Mo₄NbW in Cmmm, orthorhombic by r2SCAN => lattice constant a 4.488 Å, b-axis lattice constant 9.525 Å, c lattice constant 4.494 Å, density 11.42 g/cm3, mean nearest-neighbour distance 2.740 Å
As₄S₈Si in F4̄3m, cubic by r2SCAN => lattice constant a 10.49 Å, density 3.358 g/cm3, mean nearest-neighbour distance 2.310 Å, minimum first-shell distance around S 2.135 Å, longest S–neighbour distance in the first coordination sphere 2.419 Å
HgHfPd in P4/nmm by PBEsol => lattice constant a 3.375 Å, c lattice constant 9.849 Å, density 14.37 g/cm3, mean nearest-neighbour distance 2.815 Å
MgHgSe2 in P-4m2 by r2SCAN => lattice constant a 4.315 Å, c lattice constant 5.980 Å, density 5.709 g/cm3, mean nearest-neighbour distance 2.600 Å, minimum first-shell distance around Se 2.573 Å, longest Se–neighbour distance in the first coordination sphere 2.679 Å
Mo₂NbSe₈W in Pmm2, orthorhombic by r²SCAN+D3(BJ) => lattice constant a 3.343 Å, b-axis lattice constant 12.88 Å, c lattice constant 5.792 Å, density 7.324 g/cm3, mean nearest-neighbour distance 2.535 Å
C₂Ge₃La₂SiW₄ in I4mm, tetragonal, -1.6% uniaxial strain parallel to [110] by r2SCAN => lattice constant a 5.960 Å, c lattice constant 11.27 Å, density 10.65 g/cm3, mean nearest-neighbour distance 2.342 Å, minimum first-shell distance around Si 2.500 Å, longest Si–neighbour distance in the first coordination sphere 2.582 Å
chalcopyrite magnesium silicon nitride, under biaxial strain of +1% in the (001) plane by r2SCAN => lattice constant a 4.633 Å, c lattice constant 7.890 Å, density 3.153 g/cm3, mean nearest-neighbour distance 1.839 Å, minimum first-shell distance around Si 1.751 Å, longest Si–neighbour distance in the first coordination sphere 1.751 Å [expt.: unstrained MgSiN2 (Pna21): density 3140 kg/m³ (ceramic, 300 K)]
MgZnSe2 in R-3m by r2SCAN => lattice constant a 3.817 Å, c lattice constant 18.67 Å, density 5.237 g/cm3, mean nearest-neighbour distance 2.684 Å, minimum first-shell distance around Zn 2.669 Å, longest Zn–neighbour distance in the first coordination sphere 2.669 Å
Br₂Cl₄InLiNa₂ in P1, triclinic by r2SCAN => lattice constant a 6.714 Å, b-axis lattice constant 6.732 Å, c lattice constant 7.681 Å, density 2.937 g/cm3, mean nearest-neighbour distance 2.596 Å
aluminum niobate in Cmmm, orthorhombic by HSE06 => lattice constant a 6.356 Å, b-axis lattice constant 6.489 Å, c lattice constant 2.977 Å, density 4.974 g/cm3, mean nearest-neighbour distance 1.938 Å, minimum first-shell distance around Nb 1.955 Å
MnOZr₃ in Pm3̄m, cubic by r2SCAN => lattice constant a 4.449 Å, density 6.500 g/cm3, mean nearest-neighbour distance 2.409 Å
F₈MgY₂ in C2/m, monoclinic, +3% uniaxial strain parallel to [010] by r2SCAN => lattice constant a 9.405 Å, b-axis lattice constant 7.225 Å, c lattice constant 4.511 Å, density 4.068 g/cm3, mean nearest-neighbour distance 2.049 Å, minimum first-shell distance around Mg 1.892 Å